## extra H atom placed interstitially in amorphous In-Ga-Sn-Zn oxide with In:Ga:Sn:Zn = 2:1:1:2, structure 5, 145 atoms per cell
HISS results
remark: a learned potential made the glass; the activation energy is too high, to judge by measurements on In-Ga-Zn oxides
macroscopic migration barrier, highest saddle on the easiest long-range path minus deepest-site energy, q = +1: 1.66 eV